Within DFT (r2SCAN), K2CaAu3As3 (P63/mmc) is found to have a density ρ of 6.64 g/cm^3, a formation energy with respect to competing phases of 37 meV per atom, a crystal binding energy relative to isolated atoms of 3.16 eV atom⁻¹ and a D(EF) of 0.30 per eV per atom.